Calculated properties

At the PET-OMAD-S+D3(BJ) (machine-learned potential) level, ZnCdTeSe [R3m, no. 160] shows a mean atomic volume of 27 A^3/atom.

At the DFT-PBEsol level, AgHgAsO3 [Cc] shows a mean atomic volume of 15 A^3/atom.